* PbCdSSe in R3m: PET-OMAD-S (machine-learned potential) incompressibility 63 GPa